First-principles data

| compound | space group | system | functional | remark | ideal tensile strength (first maximum of the true stress) [GPa] | critical engineering strain ε_c at peak tensile stress [%] | relative change in theoretical tensile strength σ_th vs. the pure host [%] |
|---|---|---|---|---|---|---|---|
| copper | Fm3̄m | periodically ordered alloy containing 1 Sc_Cu per 16 Cu lattice sites, neutral Cu15Sc cell of symmetry Im-3m, in tension along [110], other stresses relaxed | r²SCAN | not checked against measurements; earlier instabilities weren't tested | 4.01 | 6.2 | -26.1 |